Calculated properties

Task: estimate the r²SCAN+rVV10 result for an MFM capacitor at 0 V (ferroelectric: tetragonal P4mm KNbO3 (001), both electrodes: Au (001)) (16 cation planes terminated by NbO2 (bottom) and KO (top), fcc Au strained to the film's in-plane lattice, abrupt, single domain, up-polarized state reached by spontaneous back-switching from down, planes numbered from the bottom electrode) (remark: not checked against measurements).
Answer: out-of-plane polar cation–anion displacement in cation layer 1 0.22 angstrom, out-of-plane polar cation–anion displacement in cation layer 2 0.12 angstrom, out-of-plane polar cation–anion displacement in cation layer 3 0.20 angstrom, out-of-plane polar cation–anion displacement in cation layer 4 0.15 angstrom, out-of-plane polar cation–anion displacement in cation layer 5 0.20 angstrom and out-of-plane polar cation–anion displacement in cation layer 6 0.15 angstrom

Task: estimate the RPBE//rev-vdW-DF2 result for the reaction Ni(CH2CHCH2)(Cp)* → Ni(Cp)* + CH2CHCH2* on Al/Ni-terminated NiAl(110) precovered with 5.3 CH3 per nm² (A = 0.94 nm²) (remark: DFT didn't follow the whole path; the reactant is unbound in this method, so this means little).
Answer: E_a from the adsorbed reactant 1.72 eV

Q: What does a mean-field microkinetic model on r²SCAN+rVV10//rev-vdW-DF2 (worse than guessing on published processes) give for thermal atomic layer deposition of Ru on Ru(10-11) using CpRu(CO)2Et and O3 (doses: 10 Pa for 2 s then 100 Pa for 10 s, with 5 s purges) (remark: this model missed its lab check; the model has no sink for the precursor's carbon, so any that stays limits growth; saturation is unsure, as dense layers rebuild the surface; self-limited growth)?
A: The net Ru GPC at 300 °C is 3.1 atoms/nm² and the net Ru GPC at 400 °C is 3.6 atoms/nm².

Q: What does r²SCAN give for an O atom (bonded to 1 In and 2 Ga; 3.95 Å from the defect) at an O vacancy (charge 0; the missing O was bonded to 2 In and 2 Ga; nearest metals Ga at 1.6 Å, In at 2.0 Å, In at 2.2 Å, Ga at 2.2 Å and Zn at 3.5 Å) in amorphous 2:3:1 indium-gallium-zinc oxide (remark: such values missed their lab check; a learned potential made the glass)?
A: The C_Q(¹⁷O) is 5.80 MHz and the quadrupolar asymmetry parameter η_Q is 0.42.

Task: estimate the r²SCAN result for B_Si associated with H near the interface between SiO2 and Si(001), model 2 (located in Si, interface 1 at a distance of 8.0 Å) (remark: one site in one model; not checked against measurements).
Answer: ΔE_rxn for passivation (ref. molecular H2, E_F at Si midgap, neg. = exothermic) 0.57 eV

Task: estimate the HSE06 on r²SCAN geometries result for an O atom (bonded to 3 In; 2.70 Å from the defect) at an O vacancy holding two H (charge 0; as two H on metals; the missing O was bonded to 3 In; nearest metals In at 1.8 Å, In at 2.2 Å, In at 2.3 Å, In at 3.1 Å and In at 3.3 Å) in a-In-Zn-O (cation ratio In:Zn = 5:1) (remark: such values missed their lab check; a learned potential made the glass; includes a lasting rearrangement of the glass).
Answer: C_Q(¹⁷O) 5.19 MHz

Task: estimate the r²SCAN result for an In atom (bonded to 5 O; to 6 O without the defect; 3.99 Å from the defect) at an O vacancy holding one H (charge -1; as H on metal; the missing O was bonded to 1 In and 2 Ga; nearest metals Ga at 1.7 Å, In at 2.0 Å, Ga at 3.0 Å, Ga at 3.5 Å and Ga at 3.5 Å) in a-In-Ga-O (cation ratio In:Ga = 1:1) (remark: not checked against measurements; a learned potential made the glass; it may ionize in a larger cell; metals trap two of the electrons, and in HSE06 such forms are almost never as stable as charge +1; includes a lasting rearrangement of the glass; without the cell's charged background, about 0.2 eV higher per unit of positive charge; with the core hole its sign may differ).
Answer: initial-state In 1s binding energy relative to the average for indium in the defect-free film 0.06 eV and change in the atom's initial-state In 1s binding energy on introducing the defect -0.16 eV

Task: estimate the r²SCAN result for a freestanding 0.59 nm (101) film of MoSi2 (I4/mmm, #139) (6-atomic-layer slab, Si-terminated on both sides, unrelaxed spacing of 0.99 Å to the subsurface Mo layer, ordered N adlayer (7.4 atoms/nm²) on the top surface, T = 300 K, transport along [010], projected onto atomic spheres) (remark: partly reconstructed from the ideal cut; magnetic here, unlike the bulk, perhaps spuriously; functionals differ widely on its moments).
Answer: ballistic conductance projected onto layer 6 from the top (Si), normalised to the total 9.1 %

Task: estimate the r²SCAN+rVV10 result for the band of the antisymmetric Ir-O stretch of O bonded to three Ir (2 modes per cell) at the reacting site after the step OH* → O* + H* (earlier: OH is adsorbed alone) on adsorbate-free Ir(111) (simulation cell of 1.0 nm²) (remark: not checked against measurements; the product may have lower forms).
Answer: I_IR per cell (E ⊥ surface) 0.0 km/mol

Q: What does r²SCAN give for hafnium diffusion via vacancies in ZrN (Fm-3m, #225) (substitutional on the Zr site, paired with V_Zr)?
A: The q_Bader(Hf) at the transition state is 2.10 e, the magnetic moment of Hf at the transition state is 0 Bohr magnetons, the relaxation volume ΔV_rel at the transition state is 4.0 Å³ and the nearest hafnium-nitrogen distance at the transition state is 2.00 angstrom.

Q: What does DD-PBE0 on HSE06 geometries give for cobalt at an interstitial site (Co(i)) in Ge-I (at the measured lattice, charge +1, spin 1, about Td symmetry, nucleus: Ge with 4 Ge at 2.45 Å, 4.69 Å from the atom with the most spin, mean of 12 alike)?
A: The local spin population from Voronoi analysis is 0.009 electrons.

Task: estimate the rev-vdW-DF2 result for the band of the bend of CH bonded to two C and Ru (mixed with the bend of OH bonded to two Al; the 5th highest in wavenumber of 5 such; 5 modes per cell) at the reacting site after the step O-H* + Ru(EtCp)2 → O-Ru(EtCp)* + EtCpH on hydroxylated α-Al2O3(0001) slab bearing 15.3 bridging OH per square nanometer of surface (simulation cell of 1.4 nm²) (remark: not checked against measurements; the product may have lower forms).
Answer: I_IR per cell (E ⊥ surface) 87 km/mol

Task: estimate the r²SCAN+rVV10 result for charge-compensated Y/Ti co-doped polar orthorhombic HfO2 (Pca2_1) with Y on 12.5% and Ti on 6.25% of cation sites and vacancies on 3.12% of O sites (fully relaxed, one Hf26Y4Ti2O62 SQS, lowest unconstrained polarization switching pathway found for 32 f.u.) (remark: the polar phase is strongly distorted).
Answer: volume per cation at the transition state 33.81 Å³ and calculated electronic band gap (at the transition state) 3.43 eV

Task: estimate the RPBE//r²SCAN+rVV10 result for the reaction N-Si(NCO)3* + NH3 → N-Si(NCO)2(NH2)* + HNCO (co-reactant's ligand exchange; following N-H* + Si(NCO)4 → N-Si(NCO)3* + HNCO; the grafted Si is bonded to one NH of the surface) on β-Si3N4(0001) surface with 6.0 NH2/nm² and 6.0 NH/nm² (simulation cell of area 1.50 nm²) (remark: not checked against measurements; other bonds change too).
Answer: reaction energy from separated reactants to separated products 0.21 eV

Task: estimate the r²SCAN result for the silicon-vacancy pair (Si(Ga)–V(Ga)) in wurtzite GaN (P63mc, #186) (charge -1, C1 symmetry, local vibrational mode: the 2nd highest of 6 found about its light atoms, mostly of atoms other than the defect's Si) (remark: the defect has a further local mode, which wasn't calculated; may lie within the host's longitudinal optical band).
Answer: wave number within the harmonic approximation 761 cm-1 and harmonic LVM frequency ω with ³⁰Si instead of ²⁸Si as the defect Si atom 759 cm-1

Task: estimate the r²SCAN on r²SCAN+rVV10 geometries result for a surface O atom (bonded to 2 H and La; donating 2 H bonds to O; 0.5 Å above the adsorbate-free surface's top heavy atom) beside reacted acetylacetone (enol) (split into C5H7O2 (on La) and H (on O)) on hexagonal La2O3(0001) hydroxylated to 10.0 OH groups/nm² (0.83 nm⁻² coverage) (remark: one of several forms of this termination; the surface is metastable, as it has a lower form; other products may be lower; a little less sure, as it converged slowly).
Answer: O Bader charge (core-hole state, incl. hole charge) -1.05 e